DFT results

TlInO3 (R-3) was studied in HSE06, where its computed least direct gap equals 1.23 eV, its computed band gap with spin-orbit coupling equals 1.21 eV and its computed least direct gap with spin-orbit coupling equals 1.21 eV.
C5H13N3O3 (P-1) was studied in HSE06, where its computed least direct gap equals 5.72 eV and its computed band gap with spin-orbit coupling equals 5.69 eV.
Within HSE06, SrZrSe3 (Pnma) is found to have a computed least direct gap of 0.75 eV and a computed band gap with spin-orbit coupling of 0.71 eV.
NH4Ni(HCO2)Cl2 (C2/c) was studied in HSE06, where its computed least direct gap equals 5.20 eV.
Within HSE06, Rb2CoO3 (Cmce) is found to have a computed least direct gap of 3.11 eV.
Within HSE06, LiTlHfF6 (P-31c) is found to have a computed least direct gap of 6.86 eV, a computed band gap with spin-orbit coupling of 6.43 eV and a computed least direct gap with spin-orbit coupling of 6.57 eV.
Within HSE06, CsMoH2Br8 (P-1) is found to have a computed least direct gap of 1.19 eV.
ferric metaphosphate (FeP3O9) (P-1) was studied in r2SCAN+U, where its computed least direct gap equals 2.32 eV.
CoBrF (C2/m) was studied in HSE06, where its computed least direct gap equals 3.63 eV.
Within r2SCAN+rVV10, Rb2Au2TeSe (Amm2) is found to have a computed least direct gap of 2.31 eV and a computed band gap with spin-orbit coupling of 1.89 eV.
Within HSE06, Cs3Ac2NpTe6 (C2/m) is found to have a computed least direct gap of 2.37 eV.
BaCaGeS4 (P21/m) was studied in HSE06, where its computed least direct gap equals 3.64 eV and its computed band gap with spin-orbit coupling equals 3.44 eV.
Within HSE06, CaFe3Ti4O12 (Im-3) is found to have a computed least direct gap of 2.04 eV.
Ni2InTaO6 (R3) was studied in HSE06, where its computed least direct gap equals 4.62 eV and its computed band gap with spin-orbit coupling equals 4.42 eV.
Within HSE06, C6H4N2O6 (P21/c) is found to have a computed least direct gap of 3.22 eV and a computed band gap with spin-orbit coupling of 3.22 eV.
Within HSE06, MgFe2O4 (P4122) is found to have a computed least direct gap of 3.58 eV.
Within r2SCAN+rVV10, OsC3O3I2 (C2/m) is found to have a computed least direct gap of 2.31 eV and a computed band gap with spin-orbit coupling of 2.02 eV.
palladium(II) sulfate (PdSO4) (C2/c) was studied in GW (G₀W₀@r2SCAN), where its computed least direct gap equals 3.41 eV, its quasiparticle weight at valence top equals 0.71, its quasiparticle weight at conduction bottom equals 0.72, its computed band gap with spin-orbit coupling equals 3.39 eV and its computed least direct gap with spin-orbit coupling equals 3.39 eV.
HgGeF3 (P-1) was studied in HSE06, where its computed least direct gap equals 1.46 eV, its computed band gap with spin-orbit coupling equals 1.15 eV and its computed least direct gap with spin-orbit coupling equals 1.30 eV.
Within r2SCAN+rVV10, Ce(HSeO3)(SeO3) (Pca2_1) is found to have a computed least direct gap of 0.95 eV.
Ca3MoO6 (P2_1/c) was studied in GW (G₀W₀@r2SCAN), where its computed least direct gap equals 4.50 eV, its quasiparticle weight at valence top equals 0.73, its quasiparticle weight at conduction bottom equals 0.78, its computed band gap with spin-orbit coupling equals 4.26 eV and its computed least direct gap with spin-orbit coupling equals 4.49 eV.
Within HSE06, Rb2NaAlAs2 (Ibam) is found to have a computed least direct gap of 2.06 eV and a computed band gap with spin-orbit coupling of 1.83 eV.
CeUH2Cl4 (P-6m2) was studied in r2SCAN+rVV10, where its computed least direct gap equals 0.21 eV and its computed band gap with spin-orbit coupling equals 0.08 eV.
CsAcO2 (P6_3/mmc) was studied in HSE06, where its computed least direct gap equals 4.18 eV, its computed band gap with spin-orbit coupling equals 3.93 eV and its computed least direct gap with spin-orbit coupling equals 3.93 eV.